an isolated slab with 12 metal-atom layers built from bulk ferroelectric Pca21 ZrO₂ in the (001) orientation (without surface passivation, polar axis along [001], surfaces designated by the film's polarization as cut) was studied in r2SCAN+rVV10 (remark: this method missed its lab check; the film left that phase as it relaxed, and what it became depends on the search), where its relative change in interlayer spacing from the bulk value for cation layers 1 and 2 (layer 1 at the positive face of the polarisation) equals -10.5 %, its relative change in interlayer spacing from the bulk value for cation layers 2 and 3 (layer 1 at the positive face of the polarisation) equals 12.1 %, its relative change in interlayer spacing from the bulk value for cation layers 3 and 4 (layer 1 at the positive face of the polarisation) equals -8.8 %, its relative change in interlayer spacing from the bulk value for cation layers 4 and 5 (layer 1 at the positive face of the polarisation) equals 11.9 %, its relative change in interlayer spacing from the bulk value for cation layers 5 and 6 (layer 1 at the positive face of the polarisation) equals -8.5 % and its relative change in interlayer spacing from the bulk value for cation layers 6 and 7 (layer 1 at the positive face of the polarisation) equals 11.9 %.